We ran DFT (PBEsol) on the band of the bend of SH bonded to Ge (mixed with the rock of CH3 bonded to Si; one mode per cell) at the reacting site after the step S-H* + SiMe3(NMe2) → S-SiMe3* + HNMe2 on fully passivated Ge(100)-2×1 with one SH on each dimer atom along one side of the row and one H on each along the other (1.3 nm² per periodic cell) (remark: not checked against measurements; the product may have lower forms; rough, from few k-points) and found that its integrated IR absorption intensity per cell, summed over both in-plane polarisations is 130 km/mol.
When the band of the bend of OH bonded to Si (mixed with the Si-O stretch of OH bonded to Si; motion of the slab's own bonds; the lower in wavenumber of 2 such; one mode per cell) at the reacting site after the step O-SiMe3* + [AlMe2(OiPr)]2 → O-Al2Me3(OiPr)2* + SiMe4 (earlier: SiMe3(NMe2) binds at O-H and loses NMe2 as HNMe2) on α-cristobalite SiO2(101) with 4.9 single silanols per nm² (1.6 nm² cell) is calculated with DFT (PBEsol) (remark: not checked against measurements; the product may have lower forms), the out-of-plane IR intensity per cell is 16 km/mol.
When the band of the Si-H stretch of SiH2 bonded to N and O (the higher in wavenumber of 2 such; one mode per cell) at the reacting site before the step O-SiH2(NHtBu)* + H2O → O-SiH2(OH)* + tBuNH2 (earlier: SiH2(NHtBu)2 binds at O-H and loses NHtBu as tBuNH2) on a-InGaZnO4 with 6.9 surface OH sites per nm² (1.2 nm² per periodic cell) is calculated with rev-vdW-DF2 (remark: not checked against measurements; one small patch, and a learned potential made the glass), the out-of-plane IR intensity per cell is 30 km/mol.
We ran DFT (PBEsol) on the band of the Si-H stretch of SiH bonded to three Si (the higher in wavenumber of 2 such; one mode per cell) at the reacting site after the step H2O(g) → OH* + H* (at two bonded surface atoms (bare Si and bare Si)) on otherwise H-covered Si(110) (1.3 nm² cell) (remark: not checked against measurements; the product may have lower forms) and found that its out-of-plane IR intensity per cell is 7.8 km/mol.
When the band of the symmetric Ru-C stretch of CH3 bonded to three Ru (one mode per cell) at the reacting site before the step Me* + H* → CH4 (earlier: CH4 dissociates at a bond to H) on bare Ru(0001) (1.0 nm² cell) is calculated with rev-vdW-DF2 (remark: not checked against measurements), the out-of-plane IR intensity per cell is 0.4 km/mol.
When the band of the bend of CH bonded to two C and Ru (mixed with the twist of CH2 bonded to two C; C-C stretch of CH bonded to two C and Ru; the 3rd highest in wavenumber of 6 such; 5 modes per cell) at the reacting site after the step Ru(EtCp)2 → C14H17Ru* + H* (Ru(EtCp)2 dissociates at a C-H bond of an ethyl's CH3) on Ir(111), with a quarter layer of O in fcc hollows (2×2) (1.0 nm² per periodic cell) is calculated with rev-vdW-DF2 (remark: not checked against measurements; the product may have lower forms), the out-of-plane IR intensity per cell is 0.6 km/mol.
When the band of the C-O stretch of O bonded to C and two Mo (the lower in wavenumber of 2 such; one mode per cell) at the reacting site after the step CoCp(CO)2 → Co(C5H5)(CO)* + CO* on bare molybdenum (110) substrate (1.1 nm² per periodic cell) is calculated with rev-vdW-DF2 (remark: not checked against measurements; the product may have lower forms), the out-of-plane IR intensity per cell is 3.3 km/mol.
We ran DFT (PBEsol) on the band of the less bonded N-H stretch of hydrogen-bonded NH2 bonded to Hf and Si (one mode per cell) at the reacting site before the step N-H* + N-HfCl3* → (N)2HfCl2* + HCl (earlier: HfCl4 binds at N-H and loses Cl as HCl) on β-Si3N4(0001) with 6.0 NH2 and 6.0 NH per nm² (1.5 nm² cell) (remark: not checked against measurements) and found that its out-of-plane IR intensity per cell is 0.0 km/mol.
When the band of the bend of OH bonded to two Hf (mixed with the antisymmetric Hf-O stretch of O bonded to three Hf; the 4th highest in wavenumber of 4 such; one mode per cell) at the reacting site after the step O-H* + O-HfCl3* → (O)2HfCl2* + HCl (earlier: HfCl4 binds at O-H and loses Cl as HCl; one surface proton had also moved) on hydroxylated (001)-oriented monoclinic HfO2 surface with 7.6 × 10¹⁴ bridging OH/cm² (1.1 nm² per periodic cell) is calculated with rev-vdW-DF2 (remark: not checked against measurements; the product may have lower forms), the out-of-plane IR intensity per cell is 15 km/mol.
When the band of the symmetric Mo-O stretch of O bonded to In and Mo (one mode per cell) at the reacting site after the step O-H* + MoO2Cl2 → O-MoO2Cl* + HCl on hydroxyl-bearing (111) face of In2O3 (bixbyite structure) with 3.4 OH per nm² in bridging sites (1.8 nm² per periodic cell) is calculated with DFT (PBEsol) (remark: not checked against measurements; noisy force constants; the product may have lower forms; rough, from few k-points), the integrated IR absorption intensity per cell, summed over both in-plane polarisations is 14 km/mol.
We ran r2SCAN+rVV10 on the band of the Al-O stretch of OH bonded to two Al (mixed with the bend of OH bonded to two Al; 2 modes per cell) at the reacting site after the step Ru(dmbd)(CO)3 → Ru(dmbd)(CO)2* + CO (dmbd = 2,3-dimethylbutadiene) on hydroxylated α-Al2O3(0001), with 15.3 bridging OH per nm² (1.4 nm² cell) (remark: not checked against measurements; the product may have lower forms; less sure, as it couples to atoms that were held) and found that its out-of-plane IR intensity per cell is 51 km/mol.
When the band of the wag of NH2 bonded to Al (mixed with the rock of NH2 bonded to Al; the 2nd highest in wavenumber of 4 such; 2 modes per cell) on NH2/NH3-terminated AlN(0001) (3:1 ratio, all surface Al atoms capped) (1.0 nm² per periodic cell) is calculated with DFT (PBEsol) (remark: not checked against measurements; the slab has an unscreened polarization field), the out-of-plane IR intensity per cell is 0.0 km/mol.
We ran rev-vdW-DF2 on the band of the wag of BH2 bonded to Si (one mode per cell) at the reacting site after the step BH3(g) → BH2* + H* (at the two atoms of one dimer (bare Si and bare Si)) on 2×1 reconstruction of clean Si0.5Ge0.5(001) (2.5 nm² per periodic cell) (remark: not checked against measurements; the product may have lower forms) and found that its out-of-plane IR intensity per cell is 4.9 km/mol.
When the band of the umbrella of CH3 bonded to N (mixed with the antisymmetric deformation of CH3 bonded to Si; 2 modes per cell) at the reacting site after the step SiMe3(NMe2) → SiMe3* + NMe2* on pristine InP(110) (1.5 nm² per periodic cell) is calculated with DFT (PBEsol) (remark: not checked against measurements; the product may have lower forms; rough, from few k-points), the integrated IR absorption intensity per cell, summed over both in-plane polarisations is 8.4 km/mol.
We ran rev-vdW-DF2 on the band of the bend of SiH bonded to two Ge and Si (2 modes per cell) at the reacting site after the step SiH4(g) → SiH3* + H* (at the two atoms of one dimer (bare Si and bare Si)) on 2×1 reconstruction of clean Si0.25Ge0.75(001) (2.5 nm² per periodic cell) (remark: not checked against measurements; the product may have lower forms) and found that its out-of-plane IR intensity per cell is 0.2 km/mol.